Calculated properties

Crystal & Symmetry & Method & Result \\
\hline
CsFeSe₂ & C2/m & r2SCAN+rVV10 & mean atomic volume 31 Å³ per atom \\
Pd₂C & Pnnm & r2SCAN meta-GGA & calculated density 9.92 g/cc; signed distance to the hull of all other phases (positive above) 432 meV atom⁻¹; cohesive energy 4.84 eV atom⁻¹; total density of states (TDOS) at EF 0.18 per eV per atom \\